First-principles data

compound; system; theory; remark; result
3C-SiC; Liᵢ, 1E20 defects/cc, defect charge +1, free-carrier scattering off; HSE06 (partly with r²SCAN force constants) + T-matrix and Boltzmann transport; "the same calculation in r2SCAN missed its lab check on dopants that give free carriers; the defect's scattering is probably a little low; may not be converged in the phonon mesh"; "lattice thermal conductivity at 300 K (free paths limited by boundaries to 20 nm) 34.9 W/(m K); lattice thermal conductivity at 300 K (free paths limited by boundaries to 100 nm) 94.8 W/(m K); lattice thermal conductivity at 300 K (free paths limited by boundaries to 1000 nm) 218 W/(m K)"
InGaZnO₄ with an amorphous structure; "O atom (bonded to 1 In and 2 Ga; 3.97 Å from the defect) at interstitial H (charge -1; as a hydroxyl; nearest metals Ga at 2.5 Å, Ga at 2.5 Å, Ga at 2.8 Å, Ga at 2.9 Å and In at 3.0 Å)"; LAK on r²SCAN geometries; "such values missed their lab check; a learned potential made the glass; metals trap two of the electrons, and in HSE06 such forms are almost never as stable as charge +1; includes a lasting rearrangement of the glass"; quadrupole coupling C_Q of ¹⁷O 5.10 MHz
dissociation step *RuH₂(PF₃) → *RuH₂ + *PF₃ on the (0001) facet of Ru; -; harmonic transition-state theory on optB88-vdW//rev-vdW-DF2; "the same calculation in rev-vdW-DF2 missed its lab check on barriers; an earlier saddle may be higher"; "log10 of the forward rate constant in s⁻¹ (200 °C) 10.6; log10 of the forward rate constant in s⁻¹ (300 °C) 10.9; log10 of the forward rate constant in s⁻¹ (400 °C) 11.1; log10 of the backward rate constant in s⁻¹ (300 °C, per site at unit coverages) 7.6"
α-cristobalite SiO₂(101) with single silanols (one OH per surface Si) at 4.9 per nm²; "reaction O-Si(nPr)Cl2* + H → O-SiCl2* + C3H8 (ligand's removal by a hydrogen atom; following O-H* + Si(nPr)Cl3 → O-Si(nPr)Cl2* + HCl; the grafted Si is bonded to one O of the surface), slab model with a 1.63 nm² lateral cell"; transition-state theory on RPBE//r²SCAN+rVV10; not checked against measurements; "log10 of the rate of crossing the barrier in s⁻¹ (from the gas at 1 Torr, per free site, 100 °C) -9.0; log10 of the rate of crossing the barrier in s⁻¹ (from the gas at 1 Torr, per free site, 200 °C) -5.9; log10 of the rate of crossing the barrier in s⁻¹ (from the gas at 1 Torr, per free site, 300 °C) -3.9; log10 of the rate of crossing the barrier in s⁻¹ (from the gas at 1 Torr, per free site, 400 °C) -2.5"